Simulation summary

compound  space group  case  functional  result
(001)-oriented ZrTiSn surface  #139  slab thickness = 7.8 Å  LDA  mean density of states in a window of roughly ±0.2 eV centred on EF 1.594 states/eV per atom; electron spin polarization in an energy window around EF -3.95 %; maximum spin magnetic moment on a single atom 0.114 Bohr magnetons
titanium ditelluride  #186  2D sheet, N = 2 layers  LDA  mean density of states in a window of roughly ±0.2 eV centred on EF 0.499 states/eV per atom